At the AM05 level, Y$_{2}$SeO$_{6}$ [I-42m] (-3% biaxial strain parallel to (110), zero out-of-plane strain) shows a m$_{e}$* of 0.79 m_0.